Computed values

Within PBEsol, Rh_3/h-BN monolayer (no reaction with the surface) (remark: the same calculation in r2SCAN+rVV10 missed its lab check) is found to have an energy of the heaped or upright form less the flat-lying form of -0.25 eV.
a 2-atom Rh cluster on bare β-Mo2N(001) (unreacted with the surface) was studied in PBEsol (remark: the same calculation in r2SCAN+rVV10 missed its lab check; rests on an intact structure that is metastable against reacting with the surface), where its energy of the heaped or upright form less the flat-lying form equals 2.38 eV.
a 2-atom Mo cluster on bare Si(100), with buckled dimers (p(2×2)) (unreacted with the surface) was studied in HSE06+D3(BJ)//r2SCAN+rVV10 (remark: the same calculation in r2SCAN+rVV10 missed its lab check; may include a change of the surface itself; an atom lies within the surface; rests on an intact structure that is metastable against reacting with the surface; the program warned about an electronic state), where its energy of the heaped or upright form less the flat-lying form equals 1.14 eV.
Mg_6 cluster on monolayer WSe₂ (no reaction with the surface) was studied in r2SCAN+rVV10 (remark: this method missed its lab check; rests on an intact structure that is metastable against reacting with the surface), where its energy of the heaped or upright form less the flat-lying form equals 0.07 eV.
Ag_2 cluster on TiN(111) with O at 100% of the next-layer N sites (no reaction with the surface) was studied in r2SCAN+rVV10 (remark: this method missed its lab check; an idealized termination), where its energy of the heaped or upright form less the flat-lying form equals 0.25 eV.
Within rev-vdW-DF2, Ir_3 cluster on monolayer MoSe₂ (no reaction with the surface) (remark: the same calculation in r2SCAN+rVV10 missed its lab check; the flat form isn't level) is found to have an energy of the heaped or upright form less the flat-lying form of -0.60 eV.
Within HSE06+D3(BJ)//r2SCAN+rVV10, a 2-atom Au cluster on monolayer WS2 (unreacted with the surface) (remark: the same calculation in r2SCAN+rVV10 missed its lab check) is found to have an energy of the heaped or upright form less the flat-lying form of -0.54 eV.
Ir_4 cluster on monolayer MoS₂ (no reaction with the surface) was studied in HSE06+D3(BJ)//r2SCAN+rVV10 (remark: the same calculation in r2SCAN+rVV10 missed its lab check), where its energy of the heaped or upright form less the flat-lying form equals -0.91 eV.
Ni_2/α-cristobalite SiO₂(101) with 4.9 single Si–OH groups per nm² (no reaction with the surface) was studied in r2SCAN+rVV10 (remark: this method missed its lab check; may include a change of the surface itself; rests on an intact structure that is metastable against reacting with the surface), where its energy of the heaped or upright form less the flat-lying form equals -0.09 eV.
a 4-atom In cluster on Ru(0001) (unreacted with the surface) was studied in RPBE (remark: the same calculation in r2SCAN+rVV10 missed its lab check; a larger cell may hold a lower, longer shape), where its energy of the heaped or upright form less the flat-lying form equals 0.81 eV.
Within PBEsol, a 6-atom Fe cluster on graphene (unreacted with the surface) (remark: the same calculation in r2SCAN+rVV10 missed its lab check) is found to have an energy of the heaped or upright form less the flat-lying form of -1.84 eV.
Within PBEsol, a cluster of 5 Rh atoms on the clean (100) surface of distorted cubic TaN (no reaction with the surface) (remark: the same calculation in r2SCAN+rVV10 missed its lab check; a larger cell may hold a lower, longer shape; rests on an intact structure that is metastable against reacting with the surface; a soft, vacancy-free slab, unlike the real crystal) is found to have an energy of the heaped or upright form less the flat-lying form of 0.08 eV.
Within r2SCAN+rVV10, a cluster of 6 Sb atoms on adsorbate-free tetragonal W₂N(001) isostructural with β-Mo₂N (no reaction with the surface) (remark: this method missed its lab check; the program warned about an electronic state; the slab's magnetism may be an artefact; the surface is metastable, as it has a lower form) is found to have an energy of the heaped or upright form less the flat-lying form of 2.19 eV.
Cu_6 cluster on the clean W-terminated WC(0001) surface (no reaction with the surface) was studied in RPBE (remark: the same calculation in r2SCAN+rVV10 missed its lab check; a larger cell may hold a lower, longer shape), where its energy of the heaped or upright form less the flat-lying form equals 0.57 eV.
4-atom Rh cluster on the Pt(111) surface (no reaction with the surface) was studied in r2SCAN+rVV10 (remark: this method missed its lab check; includes a change of the slab's own moment; the program warned about an electronic state; its magnetic state differs between methods), where its energy of the heaped or upright form less the flat-lying form equals 1.23 eV.
Ir_5 on clean α-Al₂O₃(0001) (no reaction with the surface) was studied in rev-vdW-DF2 (remark: the same calculation in r2SCAN+rVV10 missed its lab check; the flat form isn't level), where its energy of the heaped or upright form less the flat-lying form equals -0.13 eV.